formula; space group; system; theory; remark; result
rock salt NaCl (110); Fm-3m; slab thickness = 5.9 Å; PBEsol; -; "average nearest-neighbor distance 2.752 angstrom; extent of the slab's atomic coordinates along the surface normal 3.951 angstrom; min. internuclear distance 2.709 angstrom"
trigonal Mg3ZnO4 (11-20); P3m1; slab thickness = 4.9 Å; WC; -; calculated Eg 2.4 eV
trigonal SbTe2; P-3m1; Sb_Te× center, 27 atoms/cell; WC; -; DOS near EF (about ±0.4 eV) 0.526 states/eV per atom
orthorhombic RhCo; Pmmn; -; LDA; -; "isotropic Poisson ratio (VRH) 0.304; isotropic aggregate VP 6.168 km s⁻¹; polycrystalline shear wave velocity 3.273 km s⁻¹; Debye temperature from elastic constants 478.2 K"
monoclinic GeSi5N8; Pm; Al_Si center (site 4 of 5), sublattice concentration 1/10; PBEsol; doubtful: the moment doesn't fit the electron count, so bands are partly filled on this k-mesh; "total magnetization of the cell 0.666 Bohr magnetons; maximum site-projected spin moment 0.110 Bohr magnetons"
Cu2Sb-type MnAlGe (100); -; slab thickness = 3.8 Å; PBEsol; -; WF 4.5 eV
RuNiAl2; P4/mmm; Fe substituting for Ni, 12.5% Fe; PBEsol; -; "unit cell dimension a 2.960 angstrom; cell parameter along the c axis 5.709 angstrom; mean dopant–neighbour distance over the 14 closest atoms 2.686 angstrom; ΔV/V (per-atom volumes) -0.173 %"
Ta2WN3; -; (10-10) film, about 9 Å thick (on the ordered crystal's own axes), with As for the outermost N; PBE; -; WF 4.6 eV
tetragonal Zr2PtCu (110); P4/mmm; slab thickness = 9.4 Å; PBEsol; -; surface energy 1.7 J/m²
cubic diamond (C); -; (111) face, H-terminated 16.5 Å slab; MACE-MPA-0+D3(BJ) (machine-learned potential); -; surface energy γ relative to the bulk crystal and gas-phase H2 -1.577 J/m²
alpha-Fe (001); -; slab thickness = 21.3 Å; PBE+rVV10L; -; "DOS near EF (about ±0.2 eV) 1.084 states/eV per atom; spin polarization near the Fermi level 14.93 %; maximum site-projected spin moment 2.954 Bohr magnetons"
WVSe2Te2; P-6m2; Sb substituting for Te, 1 in 8; rVV10; -; substitution energy 0.9 eV
monoclinic Hf3TiS8; P2/m; -; PBE+D3(BJ); -; mean atomic volume 21 Å³ per atom
orthorhombic Al5PAs4 (100); Imm2; slab thickness = 8.0 Å; HSE06@PBE; -; ionization potential (IP) 5.9 eV
Al2B3As3P2; Cm; -; PET-MAD-S 1.6+D3(BJ) (machine-learned potential); -; compression modulus 104 GPa
Sn2S2SeTe; P1; -; r²SCAN+D3(BJ); -; "unit cell dimension a 3.827 angstrom; unit-cell parameter b 6.598 angstrom; cell parameter along the c axis 13.04 angstrom"